DFT results

Compound & Symmetry & Case & Method & Remark & Result \\
\hline
Y2Cu2Te & P-6m2 & - & PET-OMat-S (machine-learned potential) & - & G_VRH 22.52 GPa; Hill-averaged Young's modulus 60.88 GPa; elastic constant C11 96.59 GPa; elastic constant C12 58.21 GPa; elastic constant C13 50.22 GPa; elastic constant C33 106.2 GPa \\
Al2 As1 Ga1 P2 & No. 119 & - & GFN1-xTB (tight binding) & - & G_VRH 34.95 GPa; Hill-averaged Young's modulus 89.57 GPa; elastic constant C11 122.8 GPa; elastic constant C12 29.81 GPa; elastic constant C13 52.72 GPa; elastic constant C33 98.48 GPa \\
Sc2Te3 & R-3c & - & LDA & - & G_VRH 26.34 GPa; Hill-averaged Young's modulus 68.25 GPa; elastic constant C11 81.20 GPa; elastic constant C12 35.24 GPa; elastic constant C13 44.66 GPa; elastic constant C33 92.92 GPa \\
Al4 Ga1 Pd1 Sc1 & No. 123 & - & PET-MAD-S 1.6 (machine-learned potential) & - & G_VRH 53.30 GPa; Hill-averaged Young's modulus 132.9 GPa; elastic constant C11 190.8 GPa; elastic constant C12 21.82 GPa; elastic constant C13 53.51 GPa; elastic constant C33 147.5 GPa \\
As1 Be1 P1 Sn1 & No. 24 & - & PET-OMat-S (machine-learned potential) & - & G_VRH 43.78 GPa; Hill-averaged Young's modulus 107.4 GPa; Poisson's ratio from the Hill-averaged bulk and shear moduli 0.227; longitudinal sound speed in the polycrystalline material 5.228 km/s; aggregate shear-wave velocity V_S 3.109 km/s; Debye temperature Θ_D from the average sound velocity 369.1 K \\
magnesium telluride & No. 216 & - & PBEsol & - & G_VRH 11.64 GPa; Hill-averaged Young's modulus 31.57 GPa; elastic constant C11 45.75 GPa; elastic constant C12 31.86 GPa; elastic constant C44 16.45 GPa \\
Bi2 K1 Mg2 Rb1 & No. 99 & - & PBEsol & - & G_VRH 12.83 GPa; Hill-averaged Young's modulus 31.87 GPa; elastic constant C11 48.61 GPa; elastic constant C12 7.20 GPa; elastic constant C13 11.98 GPa \\
Br2 Cl1 F4 I1 Na4 & No. 38 & - & SevenNet-l3i5 (machine-learned potential) & - & G_VRH 7.99 GPa; Hill-averaged Young's modulus 20.76 GPa; Poisson's ratio from the Hill-averaged bulk and shear moduli 0.299; longitudinal sound speed in the polycrystalline material 2.940 km/s; aggregate shear-wave velocity V_S 1.573 km/s; Debye temperature Θ_D from the average sound velocity 189.6 K \\
Cu2 Li1 Si1 & No. 225 & at a pressure of 20 GPa & PET-OMAD-S (machine-learned potential) & - & G_VRH 78.40 GPa; Hill-averaged Young's modulus 207.8 GPa; elastic constant C11 238.7 GPa; elastic constant C12 178.2 GPa; elastic constant C44 145.1 GPa; Poisson's ratio from the Hill-averaged bulk and shear moduli 0.325 \\
Au1 Pt1 Ru1 Ti1 & No. 47 & - & MACE-MPA-0 (machine-learned potential) & - & G_VRH 95.30 GPa; Hill-averaged Young's modulus 250.6 GPa; Poisson's ratio from the Hill-averaged bulk and shear moduli 0.315; longitudinal sound speed in the polycrystalline material 4.918 km/s; aggregate shear-wave velocity V_S 2.557 km/s; Debye temperature Θ_D from the average sound velocity 342.4 K \\
Ca1 Mg3 N6 Ta2 & No. 1 & - & PET-OMat-S (machine-learned potential) & - & G_VRH 47.61 GPa; Hill-averaged Young's modulus 125.2 GPa; Poisson's ratio from the Hill-averaged bulk and shear moduli 0.315; longitudinal sound speed in the polycrystalline material 5.708 km/s; aggregate shear-wave velocity V_S 2.969 km/s; Debye temperature Θ_D from the average sound velocity 407.3 K \\
Cu2 In3 La1 & No. 191 & - & MACE-MPA-0 (machine-learned potential) & - & G_VRH 31.93 GPa; Hill-averaged Young's modulus 83.12 GPa; elastic constant C11 105.0 GPa; elastic constant C12 42.58 GPa; elastic constant C13 55.48 GPa; elastic constant C33 113.9 GPa \\
MgHgO2 & R-3m & - & optB88-vdW & - & G_VRH 22.57 GPa; Hill-averaged Young's modulus 62.55 GPa; elastic constant C11 129.6 GPa; elastic constant C12 40.92 GPa; elastic constant C13 48.09 GPa \\
Cu3 Fe2 In1 S6 & No. 5 & - & PET-OMat-S (machine-learned potential) & not the ground state & G_VRH 23.11 GPa; Hill-averaged Young's modulus 60.94 GPa; maximum zone-centre phonon frequency ω_max of the modelled cell 322.9 cm^-1; formation energy referenced to the P-4m2 phases of CuInS2 and CuFeS2 1.107 meV per atom; Poisson's ratio from the Hill-averaged bulk and shear moduli 0.318; longitudinal sound speed in the polycrystalline material 4.451 km/s \\
C1 F2 N2 Sr2 & No. 164 & - & PBEsol & - & G_VRH 17.14 GPa; Hill-averaged Young's modulus 47.36 GPa; elastic constant C11 97.99 GPa; elastic constant C12 42.56 GPa; elastic constant C13 50.29 GPa \\
Cu1 Rh2 Si1 & No. 123 & - & MACE-MPA-0 (machine-learned potential) & - & G_VRH 74.16 GPa; Hill-averaged Young's modulus 198.6 GPa; elastic constant C11 310.9 GPa; elastic constant C12 170.1 GPa; elastic constant C13 170.6 GPa; elastic constant C33 228.5 GPa \\
As5 B1 Ga1 In3 & No. 8 & - & MACE-MPA-0 (machine-learned potential) & - & G_VRH 23.83 GPa; Hill-averaged Young's modulus 63.06 GPa; maximum zone-centre phonon frequency ω_max of the modelled cell 437.0 cm^-1; formation energy referenced to the Cm phases of GaB4As5 and GaIn4As5 106.9 meV per atom; Poisson's ratio from the Hill-averaged bulk and shear moduli 0.323; empirical Vickers hardness estimate 3.599 GPa \\
Bi2 O8 Sb4 Se1 & No. 2 & - & MACE-MPA-0 (machine-learned potential) & - & G_VRH 9.58 GPa; Hill-averaged Young's modulus 21.43 GPa; Poisson's ratio from the Hill-averaged bulk and shear moduli 0.118; longitudinal sound speed in the polycrystalline material 1.940 km/s; aggregate shear-wave velocity V_S 1.277 km/s; Debye temperature Θ_D from the average sound velocity 151.0 K \\
In1 O4 Sc1 Zn1 & No. 160 & - & SevenNet-0 (machine-learned potential) & - & G_VRH 48.39 GPa; Hill-averaged Young's modulus 130.8 GPa; elastic constant C11 235.5 GPa; elastic constant C12 148.2 GPa; elastic constant C13 91.92 GPa; elastic constant C33 202.3 GPa \\
KRbGa2F6 & P1 & - & PET-MAD-S 1.6 (machine-learned potential) & - & G_VRH 10.78 GPa; Hill-averaged Young's modulus 28.08 GPa; maximum zone-centre phonon frequency ω_max of the modelled cell 584.2 cm^-1; formation energy referenced to the P-1 phases of RbGaF3 and KGaF3 1.991 meV per atom; Poisson's ratio from the Hill-averaged bulk and shear moduli 0.303; longitudinal sound speed in the polycrystalline material 3.322 km/s \\
Ca5Mg3Si4 & P-43m & - & PET-OMAD-S (machine-learned potential) & - & G_VRH 25.65 GPa; Hill-averaged Young's modulus 63.60 GPa; maximum zone-centre phonon frequency ω_max of the modelled cell 282.5 cm^-1; formation energy referenced to the Fm-3m phases of Mg2Si and Ca2Si -12.07 meV per atom; Poisson's ratio from the Hill-averaged bulk and shear moduli 0.239; longitudinal sound speed in the polycrystalline material 6.059 km/s \\
Al2 Ga1 P1 Sb2 & No. 156 & - & PBEsol & - & G_VRH 31.17 GPa; Hill-averaged Young's modulus 79.40 GPa; elastic constant C11 101.1 GPa; elastic constant C12 36.81 GPa; elastic constant C13 32.54 GPa; elastic constant C33 121.1 GPa \\
Ag2CdSnSe2S2 & Pm & - & PET-OMAD-S (machine-learned potential) & - & G_VRH 10.79 GPa; Hill-averaged Young's modulus 30.28 GPa; maximum zone-centre phonon frequency ω_max of the modelled cell 293.6 cm^-1; formation energy referenced to the Pm phases of Ag2CdSnS4 and Ag2CdSnSe4 8.546 meV per atom; Poisson's ratio from the Hill-averaged bulk and shear moduli 0.403; longitudinal sound speed in the polycrystalline material 3.491 km/s \\
As1 Ga1 In4 N4 & No. 8 & - & PET-OMat-S (machine-learned potential) & - & G_VRH 47.55 GPa; Hill-averaged Young's modulus 123.4 GPa; maximum zone-centre phonon frequency ω_max of the modelled cell 567.8 cm^-1; formation energy referenced to the Imm2 phases of GaIn4N5 and GaIn4As5 93.12 meV per atom; Poisson's ratio from the Hill-averaged bulk and shear moduli 0.297; empirical Vickers hardness estimate 7.181 GPa \\
tetraarsenic pentasulfide & No. 4 & - & PET-OMAD-S+D3(BJ) (machine-learned potential) & - & G_VRH 13.60 GPa; Hill-averaged Young's modulus 33.31 GPa; Poisson's ratio from the Hill-averaged bulk and shear moduli 0.225 \\
As2 Ca1 Cs2 Mg1 & No. 115 & - & PBEsol & - & G_VRH 13.95 GPa; Hill-averaged Young's modulus 34.71 GPa; elastic constant C11 49.50 GPa; elastic constant C12 12.01 GPa; elastic constant C13 13.46 GPa \\
Ga3 N1 P2 & No. 44 & - & PBEsol & - & G_VRH 62.61 GPa; Hill-averaged Young's modulus 156.7 GPa; Poisson's ratio from the Hill-averaged bulk and shear moduli 0.251; empirical Vickers hardness estimate 9.455 GPa; longitudinal sound speed in the polycrystalline material 6.327 km/s \\
Al4 Ga1 N5 & No. 44 & - & PBEsol & - & G_VRH 116.5 GPa; Hill-averaged Young's modulus 292.5 GPa; Poisson's ratio from the Hill-averaged bulk and shear moduli 0.255; empirical Vickers hardness estimate 17.59 GPa; longitudinal sound speed in the polycrystalline material 9.585 km/s \\
corundum-type iridium(III) oxide & - & - & MACE-MPA-0 (machine-learned potential) & - & G_VRH 38.20 GPa; Hill-averaged Young's modulus 109.4 GPa; elastic constant C11 345.3 GPa; elastic constant C12 283.5 GPa; elastic constant C13 250.6 GPa; elastic constant C33 252.8 GPa \\
Cd3ZnTe4 & P3m1 & - & Stillinger-Weber (force field) & - & G_VRH 20.02 GPa; Hill-averaged Young's modulus 52.41 GPa; elastic constant C11 77.22 GPa; elastic constant C12 33.90 GPa; elastic constant C13 28.99 GPa; elastic constant C33 73.56 GPa \\
Sc3 Si2 Zn4 & No. 189 & - & PET-MAD-S 1.6 (machine-learned potential) & - & G_VRH 66.04 GPa; Hill-averaged Young's modulus 160.4 GPa; elastic constant C11 163.1 GPa; elastic constant C12 44.98 GPa; elastic constant C13 62.71 GPa; elastic constant C33 178.3 GPa \\
ZrTi3Pb2O4 & Amm2 & - & PBEsol & doubtful & G_VRH 46.76 GPa; Hill-averaged Young's modulus 119.4 GPa; maximum zone-centre phonon frequency ω_max of the modelled cell 593.9 cm^-1; formation energy referenced to the I4/mmm phases of Zr2PbO2 and Ti2PbO2 9.545 meV per atom; Poisson's ratio from the Hill-averaged bulk and shear moduli 0.277; longitudinal sound speed in the polycrystalline material 4.348 km/s \\